Calculated properties

According to r²SCAN, YScAl4N6 in Cm, no. 8 has a Sc–neighbour distance averaged over the 6 closest atoms of 2.187 Å and an Al–neighbour distance averaged over the 6 closest atoms of 2.129 Å.